At the HSE06 on r2SCAN geometries level, a Zn atom (bonded to 4 O; 2.78 Å from the defect) at an O vacancy (charge +2; the missing O was bonded to 1 Ga and 3 Zn; nearest metals Zn at 1.8 Å, Ga at 2.0 Å, Zn at 2.8 Å, Zn at 2.8 Å and In at 3.5 Å) in low-density a-InGaZnO4 (ρ = 5.24 g/cm³) (remark: such values missed their lab check; a learned potential made the glass; includes a lasting rearrangement of the glass) shows a quadrupole coupling C_Q of ⁶⁷Zn of -48.4 MHz.